Calculated properties

[DFT-r2SCAN] amorphous In-Ga-Zn oxide (In:Ga:Zn = 2:1:2), O atom (bonded to 1 In and 3 Zn; 3.50 Å from the defect) at an O vacancy (charge 0; the missing O was bonded to 2 In and 2 Zn; nearest metals Zn at 1.6 Å, Zn at 1.7 Å, In at 1.9 Å, In at 2.6 Å and Ga at 3.4 Å) (remark: such values missed their lab check; a learned potential made the glass): nuclear quadrupole coupling constant C_Q of ¹⁷O = -2.35 MHz, electric-field-gradient (EFG) asymmetry η = 0.37